Calculated properties

[ωB97X-D3(BJ)] transition state of the gas-phase reaction MoCp2 + Si(OH)(CH3)(OSiH3)2 → MoH(OSi(CH3)(OSiH3)2)Cp2, singlet path; second reactant: a molecular model of a silanol beside a methyl; surface modeled: a low-k organosilicate: magnitude of the imaginary wavenumber = 1286 cm⁻¹, Hirshfeld group charge Q of the atoms originating from the first reactant = 0.19 e
[ωB97X-D3(BJ)] transition state of the gas-phase ligand exchange Zr(N(CH3)2)4 + SiH2Cl2 → Zr(N(CH3)2)3Cl + SiH2ClN(CH3)2, step 2 of the 2-step path with 2S+1 = 1: magnitude of the imaginary wavenumber = 94 cm⁻¹, Hirshfeld group charge Q of the atoms originating from the first reactant = 0.19 e
[ωB97X-D3(BJ)] transition state of the gas-phase protolysis Mo((CH3)3CN)2(N(CH3)2)2 + H2O2 → Mo((CH3)3CN)2(N(CH3)2)(OOH) + HN(CH3)2, singlet reaction channel: magnitude of the imaginary wavenumber = 787 cm⁻¹, Hirshfeld group charge Q of the atoms originating from the first reactant = 0.16 e
[ωB97X-D3(BJ)] transition state of the gas-phase protolysis Mo((CH3)3CN)2Cl2 + HI → Mo((CH3)3CN)2ClI + HCl, singlet reaction channel: magnitude of the imaginary wavenumber = 468 cm⁻¹, Hirshfeld group charge Q of the atoms originating from the first reactant = -0.01 e
[ωB97X-D3(BJ)] saddle point on the gas-phase oxygen-transfer path from IrH(PF3)3 + N2O to IrH(O)(PF3)3 + N2, singlet reaction channel: magnitude of the imaginary wavenumber = 882 cm⁻¹, Hirshfeld group charge Q of the atoms originating from the first reactant = 0.01 e
[ωB97X-D3(BJ)] transition structure for formation of AlH(CH3)Br and BBr2CH3 via gas-phase ligand exchange of AlH(CH3)2 with BBr3, singlet reaction channel: magnitude of the imaginary wavenumber = 292 cm⁻¹, Hirshfeld group charge Q of the atoms originating from the first reactant = -0.13 e
[ωB97X-D3(BJ)] transition state of the gas-phase reaction Hf(N(CH3)2)3Cp + SiH(NH2)3 → HfH(N(CH3)2)3 + Si(NH2)3(cyclo[CHCHCHCHCH]), singlet path; second reactant: a molecular model of a hydride on nitride; surface modeled: silicon nitride (remark: another of the model's groups binds in the highest saddle, which may lie too low): magnitude of the imaginary wavenumber = 81 cm⁻¹, r_Hf–Si (extra reactant–reactant bond) = 3.02 Å, MBO(Hf–Si) for the additional bond between reactants 1 and 2 = 0.25, r_Hf–N (extra reactant–reactant bond) = 2.35 Å, MBO(Hf–N) for the additional bond between reactants 1 and 2 = 0.46, Hirshfeld group charge Q of the atoms originating from the first reactant = 0.02 e
[ωB97X-D3(BJ)] transition structure for formation of RhHCl2 and GeH3Cl via gas-phase ligand exchange of RhCl3 with GeH4, triplet PES: magnitude of the imaginary wavenumber = 115 cm⁻¹, r_Rh–Ge (extra reactant–reactant bond) = 2.64 Å, MBO(Rh–Ge) for the additional bond between reactants 1 and 2 = 0.40, Hirshfeld group charge Q of the atoms originating from the first reactant = -0.22 e, N_α − N_β on the first reactant fragment = 2.03
[ωB97X-D3(BJ)] transition state of the gas-phase ligand exchange NiCp(NO) + Al(CH3)3 → Ni(CH3)(NO) + Al(CH3)2Cp, step 1 of the 2-step path with 2S+1 = 1 (remark: spin-contaminated): magnitude of the imaginary wavenumber = 103 cm⁻¹, r_Ni–Al (extra reactant–reactant bond) = 2.75 Å, MBO(Ni–Al) for the additional bond between reactants 1 and 2 = 0.14, Hirshfeld group charge Q of the atoms originating from the first reactant = 0.14 e, absolute net spin density on the first-reactant fragment = 0.00
[B3LYP-D4/C-PCM] the first transition state in the aqueous cleavage of the Si-O bond of Si(OSiH3)3-OH (a cluster model of SiO2) by F⁻, 3 further explicit waters, etchant at 1 mol/L, associative path; at this point: Si-F forms: magnitude of the imaginary wavenumber = 102 cm⁻¹
[ωB97X-D3(BJ)] gas-phase Mo(C6H6)(CO)2 + CH3CH2I → Mo(C2H5)(C6H6)I(CO)2 oxidative addition transition state, singlet reaction channel: magnitude of the imaginary wavenumber = 489 cm⁻¹, Hirshfeld group charge Q of the atoms originating from the first reactant = -0.02 e
[ωB97X-D3(BJ)] transition structure for formation of Re(C2H5)F5 and Zn(C2H5)F via gas-phase ligand exchange of ReF6 with Zn(C2H5)2, on the doublet potential energy surface: magnitude of the imaginary wavenumber = 117 cm⁻¹, Hirshfeld group charge Q of the atoms originating from the first reactant = -0.05 e, N_α − N_β on the first reactant fragment = 1.00
[ωB97X-D3(BJ)] transition state of the gas-phase reaction MoH2Cp2 + C6H5OH → MoH2(OC6H5)Cp + CpH, singlet path; second reactant: a molecular model of a phenolic hydroxyl; surface modeled: an oxidised carbon mask, or a resist: magnitude of the imaginary wavenumber = 1324 cm⁻¹, Hirshfeld group charge Q of the atoms originating from the first reactant = 0.12 e
[ωB97X-D3(BJ)] the transition state of the gas-phase abstraction IrH(PF3)4 + NH2 → Ir(PF3)4 + NH3, doublet path: magnitude of the imaginary wavenumber = 200 cm⁻¹, Hirshfeld group charge Q of the atoms originating from the first reactant = 0.00 e, N_α − N_β on the first reactant fragment = 0.18
[B3LYP-D4/C-PCM] TS3 (TiF3-OTi(OH)3 + H3PO4, Ti–O cleavage path, TiO2 cluster model, aq.), 3 further explicit waters, etchant at 1 mol/L, a path on which the metal first binds the new group; at this point: Ti-O breaks: magnitude of the imaginary wavenumber = 57 cm⁻¹
[ωB97X-D3(BJ)] transition structure for formation of SiH3Br and AlH2Br via gas-phase ligand exchange of SiH2Br2 with AlH3, singlet reaction channel: magnitude of the imaginary wavenumber = 247 cm⁻¹, r_Si–Al (extra reactant–reactant bond) = 2.92 Å, MBO(Si–Al) for the additional bond between reactants 1 and 2 = 0.20, Hirshfeld group charge Q of the atoms originating from the first reactant = 0.02 e
[ωB97X-D3(BJ)] gas-phase RhCl(PF3) + HF → RhHClF(PF3) oxidative addition transition state, singlet reaction channel: magnitude of the imaginary wavenumber = 1088 cm⁻¹, Hirshfeld group charge Q of the atoms originating from the first reactant = 0.19 e
[ωB97X-D3(BJ)] transition state of the gas-phase addition MoO2(acac)2 + HCHO → Mo(HCOO)(acac)2(OH), triplet path, step 1 of 2; acac: acetylacetonate: magnitude of the imaginary wavenumber = 409 cm⁻¹, r_O–C (extra reactant–reactant bond) = 1.87 Å, MBO(O–C) for the additional bond between reactants 1 and 2 = 0.33, Hirshfeld group charge Q of the atoms originating from the first reactant = 0.01 e, N_α − N_β on the first reactant fragment = 1.66